According to r²SCAN, BaCe2Se3 (barium cerium selenide) (space group P-3m1) has an average DOS within approximately ±0.2 eV of the Fermi level of 1.608 states/eV per atom, a spin polarization around the Fermi energy of 77.18 % and a largest local magnetic moment (spin contribution) of 1.173 Bohr magnetons.
According to DD-r²SCANH, ordered Cs0.5K0.5MgSb0.25As0.75 (space group I4mm) (-1.5% biaxial strain in the (001) plane) has a theoretical band gap of 2.06 eV.
At the HSE level, Sc2TeS (space group R3m) (-1% biaxial strain in the (11-20) plane) shows a strain energy of 2.496 meV per atom and an average of the two in-plane principal stresses (tension taken as positive) of -1.932 GPa.
At the r²SCAN-L level, WC-type ZrSe shows an average DOS within approximately ±0.4 eV of the Fermi level of 0.186 states/eV per atom.